Simulation summary

Q: What does HSE06 give for Pd substituting for Cu in AuCu2InSn4 (space group P-3m1) (1 in 8)?
A: The N(E) within ~0.4 eV of E$_F$ is 0.370 states/eV per atom.

Task: estimate the MGGAC result for a neutral indium vacancy (V$_{\mathrm{In}}$) (site 1 of 2) in In$_3$YTe$_4$ (space group R$\bar{3}$m) (supercell size: 32 atoms).
Answer: N(E) within ~0.4 eV of E$_F$ 0.274 states/eV per atom

Q: What does N12 give for neutral interstitial copper (Cu$_{\mathrm{i}}$) in SnIn$_2$MnO$_6$ (space group R$\bar{3}$) (supercell size: 30 atoms) (remark: not the ground state)?
A: The N(E) within ~0.4 eV of E$_F$ is 0.091 states/eV per atom, the spin polarization near the Fermi level is -45.83 %, the net spin magnetisation per cell is 14.84 μB and the largest on-site spin moment is 4.379 μB.

Q: What does HSE06 give for neutral interstitial hafnium (Hf$_{\mathrm{i}}$) in Ti$_2$WHfO$_8$ (space group C2) (supercell size: 36 atoms) (remark: doubtful: the cells may be in different spin or electronic states, so their differences needn't come from the stated change)?
A: The N(E) within ~0.4 eV of E$_F$ is 0.064 states/eV per atom, the spin polarization near the Fermi level is 85.19 % and the largest on-site spin moment is 0.681 μB.